Li2MnNiP2 (No. 129) by r2SCAN meta-GGA -> crystallographic density D_x 3.51 g/cm3, ΔE vs. competing phases 81 meV/atom, cohesive energy (E_coh) 3.63 eV atom⁻¹, electronic DOS g(E_F) 0.26 per eV per atom
MgPtSi (No. 14) by r2SCAN meta-GGA -> average volume per atom 16.4 Å^3/atom
BiAuBr6 (No. 15) by r2SCAN+rVV10 -> calculated minimum direct band gap 1.57 eV
Li2TlGaO4 (No. 121) by r2SCAN meta-GGA -> G 36 GPa, modulus of elasticity in tension 93 GPa
LuTaO4 (No. 88) by GGA-PBE -> calculated energy band gap 4.34 eV
RbVCl3 (No. 194), double counting: following, kelvin: 600 by PBEsol+DMFT at 600 K, paramagnetic -> calculated energy gap of the paramagnetic state from dynamical mean-field theory 2.7 eV, maximum persistent local magnetic moment along one axis in the paramagnetic state (DMFT) 2.9 Bohr magnetons, highest DMFT-calculated instantaneous local moment along the quantization axis 3.02 Bohr magnetons
ZrNbP (No. 62) by r2SCAN meta-GGA -> crystallographic density D_x 6.97 g/cm3, ΔE vs. competing phases -107 meV/atom, cohesive energy (E_coh) 6.37 eV atom⁻¹, electronic DOS g(E_F) 0.45 per eV per atom
Ba2SrWO6 (No. 146) by r2SCAN meta-GGA -> crystallographic density D_x 6.34 g/cm3, ΔE vs. competing phases 102 meV/atom, cohesive energy (E_coh) 5.98 eV atom⁻¹